[r2SCAN meta-GGA] hexagonal La3FeGa5 (P-62m, no. 189): La-site Vzz = 9.58 ×10²¹ V/m², EFG asymmetry (La) = 0.83, La NQCC (absolute value) = 47.7 MHz, La NQR frequency ν_NQR (highest line) = 9.47 MHz, Fe-site Vzz = 3.27 ×10²¹ V/m², EFG asymmetry (Fe) = 0.90
[HSE06 hybrid DFT] rhombohedral AcTi4S8 (R-3m, no. 166): calculated Eg = 0.00 eV
[r2SCAN meta-GGA] rhombohedral BaIrPd2In4 (R-3m, no. 166): Ir NQCC (absolute value) = 40.0 MHz, Ir NQR frequency ν_NQR (highest line) = 20.0 MHz
[r2SCAN meta-GGA] Os/F-terminated diamond(001) Schottky junction: areal energy density of the interface = -0.47 J/m2
[r2SCAN meta-GGA] tetragonal Ni9Pt2Cu (P4/mmm, no. 123): Pt-site Vzz = 0.60 ×10²¹ V/m², EFG asymmetry (Pt) = 0.00
[r2SCAN meta-GGA] NZP-type sodium zirconium arsenate, at 300 K: lattice thermal conductivity along the c axis within a single 100 nm grain = 1.4 W/m-K
[r²SCAN with HSE06 band edges] double perovskite Sr2YSbO6, Mn-for-Sb substitution, in the growth that favours it most: formation energy E_f of the defect with charge +2 for a Fermi level at the top of the valence band = 0.74 eV, formation energy E_f of the defect with charge +1 for a Fermi level at the top of the valence band = 0.77 eV, formation energy E_f of the defect with charge 0 for a Fermi level at the top of the valence band = 1.71 eV, formation energy E_f of the defect with charge -1 for a Fermi level at the top of the valence band = 2.97 eV
[r²SCAN with HSE06 band edges] monoclinic barium magnesium disilicate, Ba on the Mg site, in the growth that favours it most: formation energy E_f of the defect with charge +1 for a Fermi level at the top of the valence band = 0.89 eV, formation energy E_f of the defect with charge 0 for a Fermi level at the top of the valence band = 1.99 eV, formation energy E_f of the defect with charge -1 for a Fermi level at the top of the valence band = 8.64 eV
[r2SCAN meta-GGA] tetragonal Sc3MgRu2 (P4/mmm, no. 123), neutral Sc-site vacancy, site 2g at 0 0 0.29, Sc-rich (remark: ends as Mg on Sc's site beside a vacancy of Mg): defect formation enthalpy ΔHf = 1.97 eV
[HSE06 hybrid DFT] monoclinic Al2Si2O7 (C2/c, no. 15), O self-interstitial: double donor level (2+/+) above Ev = 0.51 eV, double donor level (2+/+) below Ec = 6.67 eV
[HSE06 with spin–orbit coupling] Bi2Ge3S6 (C2/m), holes: (PF/τ)_max (300 K, abs(S) ≥ 100 μV/K) = 5.5 ×10¹⁰ W/(m K² s)
[r²SCAN with spin–orbit coupling] C28H32MnN10O8 (P-1): magnetocrystalline anisotropy constant = 0.0027 MJ/m³